Computed values

Task: estimate the harmonic transition-state theory on RPBE//rev-vdW-DF2 result for the reaction Ru(chd)(CO)3* → Ru(CO)3* + chd* on Ru(10-15) (chd: 1,3-cyclohexadiene) (remark: it probably has a faster way to split; DFT didn't follow the whole path).
Answer: log10 of the forward rate constant in s⁻¹ (200 °C) 5.6, log10 of the forward rate constant in s⁻¹ (300 °C) 6.9, log10 of the forward rate constant in s⁻¹ (400 °C) 7.9, log10 of the backward rate constant in s⁻¹ (300 °C, per site at unit coverages) -12.6 and log10 of the reaction probability per collision from the gas (300 °C) -2.1

Q: What does ωB97X-D3(BJ) give for gaseous CrO2Br2 (name: dibromodioxochromium)?
A: The Cr-O distance (center to ligand) is 1.530 Å, the Cr-Br distance (center to ligand) is 2.250 Å, the Br-Cr-Br angle is 111 degrees, the Br-Cr-O angle is 109 degrees and the O-Cr-O angle is 109 degrees.

Q: What does transition-state theory on rev-vdW-DF2//r2SCAN+rVV10 give for the reaction Mo(C6H6)2 → C12H11Mo* + H* (by C-H scission) at a full inhibitor layer of butanethiol (bound by BuSH → C4H9* + S* + ½ H2; 2.7 per nm²) on bare W(110) slab (1.48 nm² cell, gas at 10 Pa) (remark: not checked against measurements; a structure isn't fully relaxed; assumes that the H is carried off; from a constrained structure, not a true saddle; the inhibitors move aside, over an unknown barrier; the top may be a constrained point on the way into the layer; the true top may be higher; with estimated vibrations)?
A: The log10 of the net rate per site in s⁻¹, ignoring competing reactions (150 °C) is -13.8, the log10 of the net rate per site in s⁻¹, ignoring competing reactions (250 °C) is -11.3 and the log10 of the net rate per site in s⁻¹, ignoring competing reactions (350 °C) is -9.6.

Task: estimate the rev-vdW-DF2 result for CH<sub>3</sub>C(CH<sub>2</sub>)CH<sub>2</sub> adsorbed on the N/Ti-terminated TiN(100) surface.
Answer: shortest bond from adsorbate C to surface Ti 2.40 Å and longest C-C bond length within the adsorbate 1.51 Å

Task: estimate the PBEsol ΔSCF on HSE06 geometries result for an O atom (bonded to 1 Zr at 2.08 Å and 2 Hf at 2.12 to 2.16 Å; 4.4 Å into the amorphous Hf0.5Zr0.5O2 from the SiO2/Hf0.5Zr0.5O2 interface nearest the channel's upper face) in a stack of Hf0.5Zr0.5O2/SiO2 on Si(001) (remark: atoms' shifts narrowly missed their lab check; one small model of the interface; a final state kept from drawing electrons into an empty level; includes this model's interface dipole).
Answer: core-level O 1s binding-energy shift (relative to the mean line inside the amorphous SiO2 on the channel's upper face) -1.69 eV, initial-state part of the O 1s shift (relative to the mean line inside the amorphous SiO2 on the channel's upper face) -0.24 eV and final-state (screening) part of the O 1s shift (relative to the mean line inside the amorphous SiO2 on the channel's upper face) -1.45 eV

Q: What does r2SCAN + Boltzmann transport with a constant relaxation time give for ZrIrSn in P-62c (r2SCAN structure) (remark: this method missed its lab check on Hall coefficients for a constant mean free path; so anisotropic that a polycrystal's value can lie far from the mean)?
A: The ordinary weak-field Hall coefficient at 295 K (negative if electron-like) (field along a) is -0.027 ×10⁻¹⁰ m³/C, the ordinary weak-field Hall coefficient at 295 K (negative if electron-like) (field along c) is -4.47 ×10⁻¹⁰ m³/C and the ordinary weak-field Hall coefficient at 295 K (negative if electron-like) (averaged over directions) is -1.51 ×10⁻¹⁰ m³/C.

Q: What does ωB97M-V//r2SCAN+rVV10 give for the reaction YCl* + F* + HCl(g) → YCl2* + HF(g) at a top Y atom (originally bonded to 3 O and 3 F) on F-covered bixbyite Y<sub>2</sub>O<sub>3</sub>(111) with 3.1 F atoms per nm² (1.94 nm² cell) (remark: not checked against measurements; a state may be metastable)?
A: The reaction energy of the ligand's uptake is 0.04 eV.

Task: estimate the ωB97M-V//ωB97X-D3(BJ) result for gaseous GeMe(NH2)3 (name: triamino(methyl)germane).
Answer: change in the cation's energy on relaxing from the neutral's geometry -0.69 eV